DFT results

r2SCAN+rVV10 run on TiO₂ glass, reaction Ti-O + NH3 → Ti-NH2 + H-O of one molecule with one Ti-O bond, at one 1.92 Å bond picked as typical, with the attacked Ti bonded to 6 O, and the leaving O to 3 Ti at angles of 97° and 155° to the bond, in the product (remark: a learned potential made the glass; other bonds change too; the attacked bond doesn't fully break) finished: leaving-group distance d(Ti–O_lg) at the attacked Ti = 1.93 angstrom, Ti···N separation of the attacked centre and the guest molecule's N = 2.13 angstrom, distance between the N of the molecule and the transferred H = 3.28 angstrom, O···H distance (leaving atom to transferred atom) = 0.98 angstrom